First-principles data

With r²SCAN, we obtain for the inversion domain boundary described by Holt's model, with (101̄0) boundary plane, in InP (indium phosphide) in P6₃mc (after a lateral shift from the ideal structure) (remark: not checked against measurements) a planar fault energy of 471 mJ/m².

With HSE06 on r2SCAN geometries, we obtain for the prism-plane stacking fault with (112̄0) fault plane in ZnO (zinc oxide) in P6₃mc (R = 1/2[11̄01]) (remark: not checked against measurements) a planar fault energy of 496 mJ/m².

Calculations on the coherent twin boundary on (111) in GaAs in F-43m (a rotation twin, with 10×10²⁰ free electrons per cm³) with LDA on r2SCAN geometries (remark: not checked against measurements) yield a planar fault energy of 14.6 mJ/m².

Calculations on the (0001) intrinsic stacking fault with ...ABABCBCB... stacking in AlN (aluminum nitride) in P6₃mc with r²SCAN (remark: not checked against measurements) yield a planar fault energy of 106 mJ/m² and an unrelaxed fault energy of 112 mJ/m².

With r²SCAN, we obtain for the intrinsic stacking fault on (111) in a random fcc Cu0.75Ni0.25 alloy (without segregation) (remark: this method missed its lab check; a lower, probably false magnetic state was set aside) an areal fault energy of 75.8 mJ/m².

Calculations on the SSSF (3,1) on (0001) in SiC (silicon carbide) in P6₃mc (p-type 4H, Zhdanov symbol counted toward the Si-face, p = 2×10²⁰ cm⁻³ free carriers) with LDA on r2SCAN geometries (remark: not checked against measurements) yield a planar fault energy of 17.6 mJ/m².

With HSE06 on r2SCAN geometries, we obtain for the antiphase boundary with (110) as its boundary plane in ZnTe (zinc telluride) in F4̄3m (after in-plane rigid-body translation from the ideal structure, free electron concentration 2×10²⁰ cm⁻³) (remark: not checked against measurements; the cell has little or no gap) a planar fault energy of 1173 mJ/m².

With LDA on r2SCAN geometries, we obtain for the antiphase boundary with (110) as its boundary plane in ZnSe (zinc selenide) in F4̄3m (after lateral sliding from ideal registry, at +3% strain along the plane normal, accounting for work done against the constant tensile load) (remark: not checked against measurements) a planar fault energy of 1774 mJ/m².

Calculations on the twin lamella three spacings thick on (111) in GaP in F-43m (both faces together) with PBEsol on r2SCAN geometries (remark: not checked against measurements) yield a planar fault energy of 32.7 mJ/m².

Calculations on the antiphase boundary with (112) as its boundary plane in RuTi in Pm3̄m (R = 1/2[111̄]) with RPBE on r2SCAN geometries (remark: the same calculation in r2SCAN missed its lab check) yield a planar fault energy of 1265 mJ/m².

Calculations on the intrinsic stacking fault on (111) in a random fcc Ir0.667Ru0.333 alloy (without segregation) with PBEsol on r2SCAN geometries (remark: the same calculation in r2SCAN missed its lab check) yield an areal fault energy of 140 mJ/m².

Calculations on the three-layer twin on (111) in InAs (indium arsenide) in F4̄3m (for the pair of bounding faces) with PBEsol on r2SCAN geometries (remark: not checked against measurements) yield a planar fault energy of 31.1 mJ/m².